{"compound": "monoclinic copper niobate", "space_group": "P21/c, No. 14", "method": "r2SCAN+U with the gap of HSE06, with independent particles", "film extinction coefficient at 365 nm": 0.00, "365 nm refractive index (RI) of the film": 2.46}
{"compound": "Ta2GeSiAs2", "space_group": "P-4m2, No. 115", "method": "r2SCAN, with independent particles", "film extinction coefficient at 365 nm": 2.80, "365 nm refractive index (RI) of the film": 3.91}
{"compound": "TaRe2B", "space_group": "Pnma, No. 62", "method": "r2SCAN, with independent particles", "film extinction coefficient at 365 nm": 3.27, "365 nm refractive index (RI) of the film": 3.76}
{"compound": "Sc2PtAuSiSb", "space_group": "R3m", "method": "r2SCAN with the gap of HSE06, with independent particles", "film extinction coefficient at 365 nm": 2.76, "365 nm refractive index (RI) of the film": 3.21}
{"compound": "tin thiohypodiphosphate", "space_group": "R-3, No. 148", "method": "r2SCAN with the gap of HSE06, with independent particles", "film extinction coefficient at 365 nm": 0.90, "365 nm refractive index (RI) of the film": 3.64}
{"compound": "Gd3ScO", "space_group": "Pm-3m", "method": "r2SCAN, with independent particles", "film extinction coefficient at 365 nm": 2.29, "365 nm refractive index (RI) of the film": 1.55}
{"compound": "HfTaPt4", "space_group": "Amm2", "method": "r2SCAN, with independent particles", "film extinction coefficient at 365 nm": 2.88, "365 nm refractive index (RI) of the film": 4.30}
{"compound": "In3SnO6", "space_group": "R-3, No. 148", "method": "r2SCAN, with independent particles", "film extinction coefficient at 365 nm": 0.04, "365 nm refractive index (RI) of the film": 1.79}